DFT results

| Formula | Symmetry | System | Theory | Remark | Result |
|---|---|---|---|---|---|
| tetradymite-type Sb$_{2}$Te$_{2}$Se | R$\bar{3}$m | missing selenium atom ($\mathrm{V_{Se}}$) | DD-RSH-CAM | - | (+/2+) thermodynamic transition level above the valence band edge 0.21 eV; (+/2+) thermodynamic transition level below the conduction band edge 0.00 eV; (0/+) thermodynamic transition level above the valence band edge 0.21 eV; (0/+) thermodynamic transition level below the conduction band edge 0.00 eV |
| skutterudite Co$_{2}$Ge$_{3}$S$_{3}$ | - | missing sulfur atom ($\mathrm{V_{S}}$), at (0.05, 0.45, 0.1), Wyckoff 18f | r2SCAN with HSE06 band edges | further charges may be stable | (−/0) thermodynamic transition level above the valence band edge 0.87 eV; (−/0) thermodynamic transition level below the conduction band edge 0.32 eV; (2−/−) thermodynamic transition level above the valence band edge 1.03 eV; (2−/−) thermodynamic transition level below the conduction band edge 0.16 eV |
| monoclinic HfO$_{2}$ | - | magnesium-nitrogen pair ($\mathrm{Mg_{Hf}}$–$\mathrm{N_{O}}$) | DFT (r2SCAN) | - | (+/2+) thermodynamic transition level above the valence band edge 1.15 eV; (0/+) thermodynamic transition level above the valence band edge 1.34 eV; (3−/0) thermodynamic transition level above the valence band edge 1.75 eV |
| Ag2 O3 | Fdd2 | missing silver atom ($\mathrm{V_{Ag}}$) | hybrid DFT (HSE06) | - | (+/2+) thermodynamic transition level above the valence band edge 0.05 eV; (+/2+) thermodynamic transition level below the conduction band edge 1.70 eV |